First-principles data

ZrMo2O8(001) with a GaAs(110) overlayer | r2SCAN+rVV10 with HSE06 band edges | VBO (GaAs relative to ZrMo2O8): 4.02 eV | CBO (GaAs relative to ZrMo2O8): 0.993 eV
SrTiO3(110) with a hexagonal Si3N4(10-10) overlayer | r2SCAN+rVV10 with HSE06 band edges | VBO (Si3N4 relative to SrTiO3): 1.25 eV | CBO (Si3N4 relative to SrTiO3): 3.71 eV
BaSnO3(110) with a Rb2Se(110) overlayer, coincidence cell 2 | r2SCAN+rVV10 with HSE06 band edges | VBO (Rb2Se relative to BaSnO3): 1.40 eV | CBO (Rb2Se relative to BaSnO3): 1.45 eV
P21 Te2O5(100) on Pnma Sn2S3(001) | r2SCAN+rVV10 with HSE06 band edges | VBO (Te2O5 relative to Sn2S3): -2.04 eV | CBO (Te2O5 relative to Sn2S3): 0.0680 eV
Al2TiO5(011) with an YI3(0001) overlayer | r2SCAN+rVV10 with HSE06 band edges | VBO (YI3 relative to Al2TiO5): 0.942 eV | CBO (YI3 relative to Al2TiO5): -0.399 eV
RbCl(100) with a cubic HfO2(110) overlayer | r2SCAN+rVV10 with HSE06 band edges | VBO (HfO2 relative to RbCl): 0.878 eV | CBO (HfO2 relative to RbCl): 0.0182 eV
InGaSb2(100) [zincblende (110)] with a MgAs4(100) overlayer | r2SCAN+rVV10 with HSE06 band edges | VBO (MgAs4 relative to InGaSb2): -0.573 eV | CBO (MgAs4 relative to InGaSb2): 0.717 eV
Al5C3N(0001) with a SrBi2Ta2O9(110) overlayer | r2SCAN+rVV10 with HSE06 band edges | VBO (SrBi2Ta2O9 relative to Al5C3N): -2.42 eV | CBO (SrBi2Ta2O9 relative to Al5C3N): -0.985 eV
Ca3AsN(110) with a TiO2(110) [P4_2/mnm] overlayer | r2SCAN+rVV10 with HSE06 band edges | VBO (TiO2 relative to Ca3AsN): -2.94 eV | CBO (TiO2 relative to Ca3AsN): -1.20 eV
CaIn2P2(0001) with a Li2CN2(101) overlayer | r2SCAN+rVV10 with HSE06 band edges | VBO (Li2CN2 relative to CaIn2P2): -2.81 eV | CBO (Li2CN2 relative to CaIn2P2): 0.967 eV
R-3m RbErS2(0001) on P63/mmc MoTe2(0001) | r2SCAN+rVV10 with HSE06 band edges (remark: 4f levels left out) | VBO (RbErS2 relative to MoTe2): 0.720 eV | CBO (RbErS2 relative to MoTe2): 2.67 eV
K2PtCl4(201) with a BaTe2(112) overlayer | r2SCAN+rVV10 with HSE06 band edges | VBO (BaTe2 relative to K2PtCl4): 2.61 eV | CBO (BaTe2 relative to K2PtCl4): 0.619 eV
HfSe2(0001) with a K2Se3(110) overlayer | r2SCAN+rVV10 with HSE06 band edges | VBO (K2Se3 relative to HfSe2): 0.390 eV | CBO (K2Se3 relative to HfSe2): 0.875 eV
R-3 CaPdF6(01-12) on Fm-3m CaF2(110) | r2SCAN+rVV10 with HSE06 band edges | VBO (CaPdF6 relative to CaF2): -0.0315 eV | CBO (CaPdF6 relative to CaF2): -5.09 eV
OsP2(010) with a La2SiO5(100) overlayer | r2SCAN+rVV10 with HSE06 band edges | VBO (La2SiO5 relative to OsP2): -2.54 eV | CBO (La2SiO5 relative to OsP2): 2.33 eV
CaPdF6(01-12) with a hexagonal MoS2(0001) overlayer | r2SCAN+rVV10 with HSE06 band edges | VBO (MoS2 relative to CaPdF6): 3.80 eV | CBO (MoS2 relative to CaPdF6): 0.807 eV